With DFT-r2SCAN, we obtain for V₂AuC (vanadium gold carbide) (space group #194) a phonon-limited resistivity at 300 K along the most conductive direction (r2SCAN) of 16.30 micro-ohm cm.
Calculations on titanium oxyfluoride (space group #6) with DFT-r2SCAN yield a theoretical density of 3.04 g/cm³ and an atomization energy per atom of 5.85 eV per atom. As measured, TiOF2 (cubic, Pm-3m) has a density of 3.09 g/cm³ (X-ray diffraction).
With DFT-HSE06, we obtain for SrTa2O6 (space group P4/mmm) a total magnetic moment per atom of 0.00 μB/atom.
With DFT-r2SCAN, we obtain for Ca5Ge5H2Br14 (space group P3m1) (remark: or more) a heaviest principal electron mass of 50 m0 and a largest principal effective mass of holes of 50 m0.
Calculations on sodium tetrafluoroaurate (space group #127) (element: Na) with a learned potential, harmonic, on a structure that the potential relaxed and DFT didn't yield a minimum optical mode frequency at Γ from a machine-learning force field (MLFF, imaginary modes negative) of 48 cm-1, a MLIP highest zone-center phonon frequency without the non-analytical correction of 615 cm-1, a MLIP-predicted frequency of the softest cell-doubling mode (negative for an unstable mode) of 27 cm-1, a largest imaginary phonon frequency from a machine-learning potential (given as negative, 0 if none) of 0 cm-1, a MLIP maximum phonon frequency of 656 cm-1 and an average phonon frequency from a machine-learning interatomic potential of 263 cm-1.
With DFT-r2SCAN, we obtain for LaAu2Al2 (space group P4/nmm) a volume per atom of 20.8 Å^3/atom.
Calculations on NSeZr₂ (space group #194) with DFT-r2SCAN yield a theoretical density of 7.13 g/cm³, a signed distance to the hull of all other phases (positive above) of 92 meV per atom, an atomization energy per atom of 6.33 eV per atom and a DOS at the Fermi level of 0.38 per eV per atom.
With DFT-HSE06, we obtain for Li₃PS₃Zn₃ (space group #36) a computed smallest direct gap of 2.68 eV, a theoretical density of 3.26 g/cm³ and a signed distance to the hull of all other phases (positive above) of 106 meV per atom.
With r2SCAN, of the electrons alone, at long wavelengths, we obtain for TlCN (space group R3m) an optical refractive index of 1.970 and an optical anisotropy Δn of 0.114. In the lab, TlCN (Pm-3m) shows a refractive index of 2.02 (at 589 nm).
Calculations on nickel monosilicide (space group #59) with DFT-r2SCAN yield a total magnetic moment per atom of 0.00 μB/atom.
With G₀W₀@r2SCAN (with r2SCAN's spin-orbit coupling added), we obtain for NaAlTe2 (space group I4/mcm) a computed smallest direct gap from G0W0 with spin-orbit coupling of 2.67 eV and a computed G0W0+SOC direct–fundamental gap difference of 0.12 eV.
Calculations on K2Cu2Te5 (space group Cmcm) with r2SCAN+rVV10 yield a total magnetic moment per atom of 0.00 μB/atom.
With DFT-r2SCAN, we obtain for RuBe₂ intermetallic (space group #189) a total magnetic moment per atom of 0.00 μB/atom.
With DFT-PBEsol, we obtain for Ca₃RhN₃ (calcium rhodium nitride) (space group #176) a computed electronic band gap of 0.00 eV.
Calculations on Ca₂Zr₂S₅ (calcium zirconium sulfide) (space group #164) with DFT-r2SCAN yield a solar absorptance of a flat surface of 66 %, a localised surface plasmon Q factor (−ε1/ε2) for 633 nm light of 0.00 and an optical reflectance for 633 nm light of 13 %.
With DFT-HSE06, we obtain for polonium dioxide (space group #225) a ΔHf of -0.82 eV per atom. In experiments on it, the formation enthalpy is -60 kcal/mol (298 K).